First-principles data

## beta-trisilicon tetranitride in No. 176, (Vac_{N}–Mg_{Si}) defect complex, charge -1, on the N site with 3 Si at 1.73 Å, atom: N with 2 Si at 1.65 to 1.66 Å and 1 Mg at 1.94 Å, 1.9 Å from the defect
PBEsol ΔSCF on r2SCAN geometries results
remark: such values missed their lab check
core-level N 1s binding-energy shift (relative to the same site in the perfect crystal): -2.06 eV
core-level N 1s binding-energy shift (relative to the mean over N's sites in the perfect crystal): -1.96 eV